the first transition state in the aqueous cleavage of the Sc-O bond of ScF2(H2O)-OSc(OH)2(H2O) (a cluster model of Sc2O3) by H3PO4, 3 further explicit waters, etchant at 1 mol/L, a path on which the metal first binds the new group; at this point: Sc-O forms / B3LYP-D4/C-PCM / Sc–O distance to the leaving group: 2.053 angstrom / abs(ν_imag): 82 cm⁻¹ / Sc···O distance for the bond being formed: 3.041 angstrom / ∠(forming bond, bond to LG): 78 degrees
INT2 structure on the aqueous-phase pathway for Sc–O scission of ScF₂(H₂O)-OSc(OH)₂(H₂O) (a molecular model of Sc₂O₃) by the HF₂⁻ anion, 3 further explicit waters, etchant at 1 mol/L, a path on which the metal first binds the new group; at this point: with the bond whole and a new group other than water on the metal / B3LYP-D4/C-PCM / Sc–O distance to the leaving group: 2.162 angstrom